First-principles data

When W<sub>3</sub>Mo<sub>2</sub>CrN<sub>6</sub> (C2/m, #12) ((001) in-plane biaxial strain of -1.2%) is calculated with MACE-MPA-0 (machine-learned potential), the E<sub>strain</sub> is 6.580 meV per atom and the average of the two in-plane principal stresses (tension taken as positive) is -9.239 GPa. When YSc<sub>4</sub>N<sub>5</sub> (Immm, #71) (under biaxial strain of +1.6% in the (001) plane, other dimensions fixed) is calculated with DFT-PBEsol, the E<sub>strain</sub> is 8.806 meV per atom and the average of the two in-plane principal stresses (tension taken as positive) is 7.474 GPa. We ran GFN1-xTB (tight binding) on Pb<sub>4</sub>SnSe<sub>5</sub> (I4/mmm, #139) ((001) in-plane biaxial strain of -1.5%) and found that its E<sub>strain</sub> is 10.68 meV per atom and its average of the two in-plane principal stresses (tension taken as positive) is -4.667 GPa. When mohite (dicopper tin trisulfide) ((100) in-plane biaxial strain of +1.6%) is calculated with MACE-MPA-0 (machine-learned potential), the E<sub>strain</sub> is 3.823 meV per atom and the average of the two in-plane principal stresses (tension taken as positive) is 1.837 GPa. When In<sub>4</sub>Ga<sub>2</sub>P<sub>3</sub>Sb<sub>3</sub> (Cm, #8) ((001) in-plane biaxial strain of +0.8%) is calculated with LAK, the E<sub>strain</sub> is 1.113 meV per atom and the average of the two in-plane principal stresses (tension taken as positive) is 0.762 GPa. We ran CHGNet 0.3.0 (machine-learned potential) on B2 CoFe (Pm-3m) (-3% uniaxial strain along [110], other dimensions held) and found that its E<sub>strain</sub> is 8.635 meV per atom and its uniaxial stress σ (positive in tension) is -8.226 GPa. When Ga5As4Sb (R3m) (+2.4% uniaxial strain along [0001], other dimensions held) is calculated with PET-OMat-S (machine-learned potential), the E<sub>strain</sub> is 4.914 meV per atom and the uniaxial stress σ (positive in tension) is 2.591 GPa. We ran DFT-PBEsol on ScAlO3 (R32) (+1% uniaxial strain along [0001]) and found that its E<sub>strain</sub> is 0.717 meV per atom and its uniaxial stress σ (positive in tension) is 2.580 GPa. We ran DFT-PBE on In<sub>4</sub>AsPSb<sub>2</sub> (Pm, #6) (+1% [100] uniaxial strain) and found that its E<sub>strain</sub> is 0.407 meV per atom and its uniaxial stress σ (positive in tension) is 0.415 GPa. When ZnGaAlO4 (R3m) (+2.25% shear strain between [11-20] and [1-100]) is calculated with DFT (LDA), the E<sub>strain</sub> is 0.758 meV per atom and the shear stress component is 1.055 GPa. When an atomically thin sheet of NbWSe<sub>4</sub> (+1.5% equibiaxial in-plane strain) is calculated with MACE-MPA-0 (machine-learned potential), the E<sub>strain</sub> is 6.478 meV per atom and the average in-plane stress (tensile positive) is 2.025 N/m. When Hg<sub>2</sub>SSe (P-4m2, #115) (under biaxial strain of +1% in the (001) plane, other dimensions fixed) is calculated with MACE-MPA-0 (machine-learned potential), the E<sub>strain</sub> is 1.611 meV per atom and the average of the two in-plane principal stresses (tension taken as positive) is 0.869 GPa. When hexagonal diamond elemental silicon (P6<sub>3</sub>/mmc, #194) (+2.4% [1-100] uniaxial strain) is calculated with SCC-DFTB (tight binding), the E<sub>strain</sub> is 5.803 meV per atom and the uniaxial stress σ (positive in tension) is 3.808 GPa. We ran DFT-PBE on Si<sub>2</sub>GeSn (P3m1, #156) ((0001) in-plane biaxial strain of +3%) and found that its E<sub>strain</sub> is 19.30 meV per atom and its average of the two in-plane principal stresses (tension taken as positive) is 3.957 GPa. We ran PET-MAD-S 1.6 (machine-learned potential) on NaLiNb<sub>2</sub>O<sub>6</sub> (R3, #146) ((0001) in-plane biaxial strain of +1.2%) and found that its E<sub>strain</sub> is 2.092 meV per atom and its average of the two in-plane principal stresses (tension taken as positive) is 2.345 GPa. When tetragonal AGS ((001) in-plane biaxial strain of -1%) is calculated with PET-OMAD-S+D3(BJ) (machine-learned potential), the E<sub>strain</sub> is 0.879 meV per atom and the average of the two in-plane principal stresses (tension taken as positive) is -0.690 GPa. When O3-NaScO<sub>2</sub> (-2.4% [0001] uniaxial strain) is calculated with PET-MAD-S 1.6+D3(BJ) (machine-learned potential), the E<sub>strain</sub> is 3.419 meV per atom and the uniaxial stress σ (positive in tension) is -4.051 GPa. When Al<sub>7</sub>PAs<sub>6</sub> (Imm2, #44) ((001) in-plane biaxial strain of +0.5%) is calculated with GFN1-xTB (tight binding), the E<sub>strain</sub> is 0.261 meV per atom and the average of the two in-plane principal stresses (tension taken as positive) is 0.384 GPa. When Sn6SSe3Te2 (C2/m) (+2.4% biaxial strain in the (001) plane) is calculated with DFT-r2SCAN, the E<sub>strain</sub> is 7.843 meV per atom and the average of the two in-plane principal stresses (tension taken as positive) is 1.737 GPa. When delafossite copper indium oxide ((11-20) in-plane biaxial strain of +0.8%) is calculated with DFT-PBEsol, the E<sub>strain</sub> is 1.392 meV per atom and the average of the two in-plane principal stresses (tension taken as positive) is 2.135 GPa. When an atomically thin sheet of BiNbSe<sub>4</sub> (-0.75% in-plane uniaxial strain perpendicular to the shortest lattice vector) is calculated with DFT (LDA), the E<sub>strain</sub> is 0.660 meV per atom and the 2D uniaxial stress σ (positive in tension) is -0.492 N/m. When TaNb<sub>3</sub>O<sub>8</sub> (Cmmm, #65) ((001) in-plane biaxial strain of +1%) is calculated with SevenNet-l3i5 (machine-learned potential), the E<sub>strain</sub> is 2.275 meV per atom and the average of the two in-plane principal stresses (tension taken as positive) is 2.996 GPa. When LaYCu<sub>2</sub>Sb<sub>4</sub> (P4mm, #99) (under biaxial strain of +2.4% in the (110) plane, other dimensions fixed) is calculated with DFT-PBEsol (remark: doubtful), the E<sub>strain</sub> is 14.07 meV per atom. When PbSi<sub>3</sub>C<sub>4</sub> (P3m1, #156) (-0.75% [11-20] uniaxial strain) is calculated with DFT-PBE, the E<sub>strain</sub> is 0.731 meV per atom and the uniaxial stress σ (positive in tension) is -2.567 GPa.